Simulation summary

compound; case; theory; remark; result
amorphous InGaZnO4 of low density (4.75 g/cm³); "O atom (bonded to 1 Ga and 3 Zn; 3.54 Å from the defect) at interstitial H (charge -1; as a hydroxyl; nearest metals Zn at 2.5 Å, Zn at 2.5 Å, Zn at 3.2 Å, Ga at 3.6 Å and In at 3.6 Å)"; r2SCAN meta-GGA; "such values missed their lab check; a learned potential made the glass; metals trap two of the electrons, and in HSE06 such forms are almost never as stable as charge +1; the sign means little, as η is near 1"; "¹⁷O NMR quadrupolar coupling parameter C_Q -2.50 MHz; η (EFG) 0.92"
amorphous In-Ga-Zn oxide (In:Ga:Zn = 4:2:3); "O atom (bonded to 2 In and 1 Ga; 3.07 Å from the defect) at an O vacancy (charge +2; the missing O was bonded to 3 In and 1 Ga; nearest metals In at 2.0 Å, In at 2.4 Å, In at 2.7 Å, Ga at 2.9 Å and In at 3.2 Å)"; LAK on r²SCAN geometries; "such values missed their lab check; a learned potential made the glass"; ¹⁷O NMR quadrupolar coupling parameter C_Q 4.05 MHz
amorphous ternary oxide containing gallium and zinc in a mole ratio of 5 to 1; O atom (bonded to 3 Ga at 1.86 to 1.93 Å) (the 3rd highest in coupling of 3 such), defect-free, quenched sample 1; LAK on r²SCAN geometries; "such values missed their lab check; a learned potential made the glass"; ¹⁷O NMR quadrupolar coupling parameter C_Q 4.49 MHz
Ga2O3 in the amorphous phase; "O atom (bonded to 3 Ga; 2.82 Å from the defect) (the higher in coupling of 2 such) at an O vacancy (charge 0; the missing O was bonded to 3 Ga; nearest metals Ga at 1.4 Å, Ga at 1.6 Å, Ga at 2.1 Å, Ga at 3.0 Å and Ga at 3.4 Å)"; HSE06 on r²SCAN geometries; "such values missed their lab check; a learned potential made the glass"; ¹⁷O NMR quadrupolar coupling parameter C_Q 6.05 MHz
a-InGaZnO (In:Ga:Zn = 1:3:2); "O atom (bonded to 2 Ga and 1 Zn; 3.30 Å from the defect) at an O vacancy holding two H (charge +2; as one H on metal and a hydroxyl; the missing O was bonded to 1 Ga and 3 Zn; nearest metals Ga at 1.7 Å, Zn at 2.1 Å, Zn at 2.2 Å, Zn at 2.7 Å and Ga at 3.0 Å)"; HSE06 on r²SCAN geometries; "such values missed their lab check; a learned potential made the glass; includes a lasting rearrangement of the glass"; ¹⁷O NMR quadrupolar coupling parameter C_Q 5.28 MHz
a-InGaZnO (In:Ga:Zn = 1:2:1); "O atom (bonded to 1 In and 2 Ga; 3.47 Å from the defect) at an O vacancy (charge 0; the missing O was bonded to 1 In, 2 Ga and 1 Zn; nearest metals Ga at 1.6 Å, In at 1.7 Å, Ga at 2.1 Å, Zn at 2.5 Å and Zn at 3.6 Å)"; HSE06 on r²SCAN geometries; "such values missed their lab check; a learned potential made the glass"; ¹⁷O NMR quadrupolar coupling parameter C_Q 6.82 MHz
a-InGaZnO (In:Ga:Zn = 2:1:1); "O atom (bonded to 3 In; 3.33 Å from the defect) at an O vacancy (charge +2; the missing O was bonded to 2 In and 1 Zn; nearest metals In at 2.5 Å, In at 2.5 Å, Zn at 2.6 Å, Ga at 2.7 Å and Ga at 3.4 Å)"; LAK on r²SCAN geometries; "such values missed their lab check; a learned potential made the glass"; ¹⁷O NMR quadrupolar coupling parameter C_Q 5.27 MHz